At the r2SCAN+rVV10 level, the 197Au Mössbauer spectrum of Au₂KCsTe₂ (P3̄m1, trigonal) shows a ΔEQ(Au) of 4.24 mm/s, a Vzz at the Au nucleus of 40.0 ×10²¹ V/m² and an electric field gradient asymmetry η at the gold nucleus of 0.00.

According to r2SCAN + spin-orbit coupling, p-type carriers in NbNaS₂ (P6₃/mmc, hexagonal) (remark: The undoped crystal's own electrons and holes change the coefficient by 10 μV/K or more up to 10¹⁹ per cm³ at 900 K, and the second set's often at heavier doping and lower temperature too. Those values hang on the gap, and on giving electrons and holes the same relaxation time. r2SCAN usually makes a gap too narrow. HSE06 gives these bands a gap of 1.12 eV) has a largest ratio of power factor to scattering time at 600 K of 22 ×10¹⁰ W/(m K² s).

According to HSE06 hybrid DFT, UCrNa₂S₄ (P2/m, monoclinic) has a calculated E_gap of 1.47 eV.

According to r2SCAN meta-GGA, IrAg₂KF₈ (P2/m, monoclinic) has an electric field gradient asymmetry η at the silver nucleus of 0.02.

According to r2SCAN + spin-orbit coupling, Bi₆GeSe₁₀ (R3̄m, rhombohedral) (remark: The undoped crystal's own electrons and holes change the coefficient by 10 μV/K or more up to 10¹⁸ per cm³ at 300 K, up to 10¹⁹ at 600 K and up to 10²⁰ at 900 K, and the second set's often at heavier doping and lower temperature too. Those values, of which some even have their sign reversed, hang on the gap, and on giving electrons and holes the same relaxation time. r2SCAN usually makes a gap too narrow. HSE06 gives these bands a gap of 0.18 eV) has an undoped conductivity σ along lattice vector c divided by scattering time τ at room temperature of 0.021 ×10¹⁸ per Ω m s.

According to r2SCAN with HSE06 band edges, a Ca-on-Hf antisite defect in HfCa₆O₈ (Fm3̄m, cubic) (at the chemical potential limit most favorable to the defect) (remark: further charges may be stable) has a formation energy in the -1 charge state with the Fermi level at the valence band maximum of 4.71 eV and a formation energy in the -2 charge state with the Fermi level at the valence band maximum of 6.65 eV.

At the HSE06 hybrid DFT level, a W dopant on a Ta site in aluminum tantalate (C2/m, monoclinic) shows a trap depth Ec − Et (-1/0) of 0.72 eV.

At the HSE06 + spin-orbit coupling level, conduction electrons in Ti₄La₂O₁₁ (C2/c, monoclinic) (remark: The electrons are so heavy that they may hop rather than move in bands, which the calculation assumes) shows a largest ratio of power factor to scattering time at room temperature of 8.9 ×10¹⁰ W/(m K² s) and a largest ratio of power factor to scattering time at 600 K of 9.2 ×10¹⁰ W/(m K² s).

According to r2SCAN meta-GGA, the 193Ir Mössbauer spectrum of IrLuGe (Pnma, orthorhombic) has a ΔEQ(Ir) of -2.47 mm/s, a Vzz at the Ir nucleus of -14.2 ×10²¹ V/m² and an electric field gradient asymmetry η at the iridium nucleus of 0.91.

At the r2SCAN with HSE06 band edges level, interstitial Co in HfO2 (Pca21) (in the growth that favours it most) shows a formation energy with the Fermi level at midgap of 3.21 eV.

According to HSE06 hybrid DFT, a Re dopant on a Mo site neighboring a P dopant on a S site in 2H-molybdenum disulfide (P6₃/mmc, hexagonal) (remark: the donor level of Re_Mo is probably too deep) has a complex binding energy (> 0 is attractive) for Fermi energy at the conduction band edge of 0.35 eV.

According to r2SCAN meta-GGA, ThCr2Si2-type Co₂SrSi₂ has an orientation-averaged linear CTE (1000 K) of 10.7 ppm/°C and an orientation-averaged linear CTE (1300 K) of 10.8 ppm/°C.